* O vacancy near the interface of SiO2 on the ±c polar faces of 4H-SiC, depth 2.6 Å from interface 1 into amorphous SiO2, 4H-SiC Si face (0001): DFT (r2SCAN) (remark: one site in one model; shallow levels aren't counted) favoured charge state with the Fermi energy at the 4H-SiC VBM 2 e, stable charge state for E_F at the 4H-SiC conduction band minimum 0.00 e